Computed values

DFT-r2SCAN gives the magnesium nickel oxide MgNi2O3 in P-3m1, #164 (under biaxial strain of -3% in the (0001) plane) a net magnetization of 0.67 μ_B/atom.